Calculated properties

Sn3Pb5S8 (Pmm2), neutral Sn_Pb (site 1 of 4), 32-atom supercell, elemental reference states by PET-OMAD-S (machine-learned potential) → formation enthalpy 0.17 eV
CsGeO6I (P312), neutral H interstitial, 27-atom cell, from the pure elements by r2SCAN → formation enthalpy 0.00 eV
GaPd12Mg3 (P4/mmm), neutral N_i, 32-atom supercell, elemental reference states by PBEsol → formation enthalpy 1.20 eV
HfNiP2 (P4/nmm), neutral P_i, 32-atom supercell, elemental reference states by PET-OMat-S (machine-learned potential) → formation enthalpy 3.93 eV
LaCu2GaGe (I4mm), neutral Cu vacancy, 25-atom cell, from the pure elements by r²SCAN+SOC (remark: doubtful: it includes the strain energy of another functional's geometry) → formation enthalpy 0.99 eV
Hf4CN3 (C2/m), neutral N_C, 48-atom supercell, elemental reference states by HSE06 (remark: doubtful: it includes the strain energy of another functional's geometry) → formation enthalpy -1.32 eV
TaNbInC (P-6m2), neutral Ta interstitial, 32-atom cell, from the pure elements by PBEsol → formation enthalpy 6.78 eV
Sn2Ge5C (Pm), neutral V_Ge (site 4 of 5), 32-atom supercell, elemental reference states by HSE06 (remark: doubtful: it includes the strain energy of another functional's geometry) → formation enthalpy 0.66 eV
Ga3InAsSb3 (Pmm2), neutral V_Sb (site 2 of 3), 32-atom supercell, elemental reference states by r2SCAN → formation enthalpy 2.27 eV
NaYO2 (C2/c), neutral Y vacancy (site 1 of 2), 32-atom cell, from the pure elements by PBEsol → formation enthalpy 13.03 eV
Pd2Ca2Si (Fdd2), neutral Si_Pd, 30-atom supercell, elemental reference states by MS1 (remark: doubtful: it includes the strain energy of another functional's geometry) → formation enthalpy 1.43 eV
BaSrZnAl (R3m), neutral O interstitial, 28-atom cell, from the pure elements by r2SCAN → formation enthalpy -5.02 eV
Zn2HgCdS4 (P-42m), neutral V_Cd, 32-atom supercell, elemental reference states by r2SCAN → formation enthalpy 3.99 eV
Mg6In2Ga (P-62m), neutral Ga interstitial, 27-atom cell, from the pure elements by PBEsol (remark: doubtful) → formation enthalpy 1.33 eV
InZnAuBa (R3m), neutral Zn_Au, 32-atom supercell, elemental reference states by SevenNet-l3i5 (machine-learned potential) → formation enthalpy 0.82 eV
InPt4La2Si3 (P-4m2), neutral In_Pt (site 2 of 3), 30-atom supercell, elemental reference states by PBEsol → formation enthalpy 1.63 eV
β-CsBiS2 (P21/c), neutral Cs vacancy, 32-atom cell, from the pure elements by r²SCAN+D4 → formation enthalpy 3.99 eV
IrKS2 (R-3m), neutral V_K, 28-atom supercell, elemental reference states by HSE06 (remark: doubtful: it includes the strain energy of another functional's geometry) → formation enthalpy 2.24 eV
Cr4InAuS8 (F-43m), neutral Cr_i, 28-atom supercell, elemental reference states by AM05 (remark: doubtful: it includes the strain energy of another functional's geometry) → formation enthalpy 2.03 eV
Cd6SSe3Te2 (Cm), neutral Te vacancy (site 2 of 2), 24-atom cell, from the pure elements by PET-MAD-S 1.6 (machine-learned potential) → formation enthalpy 2.68 eV
TiZrMg2N4 (P2/m), neutral V_N (next to 3 Mg, 1 Ti and 2 Zr), 48-atom supercell, elemental reference states by r2SCAN → formation enthalpy 3.46 eV
Au7Ag5 (C2/m), neutral Ag vacancy (next to 2 Ag and 10 Au), 36-atom cell, Au-rich by PET-OMat-S (machine-learned potential) → formation enthalpy 0.48 eV
Ba2Ta5O9 (P4/mmm), neutral Ba vacancy, 32-atom cell, from the pure elements by MACE-MPA-0 (machine-learned potential) → formation enthalpy 2.20 eV
AuPd2Ca3 (Cmmm), neutral V_Au, 24-atom supercell, elemental reference states by HSE06 (remark: doubtful: it includes the strain energy of another functional's geometry) → formation enthalpy 1.34 eV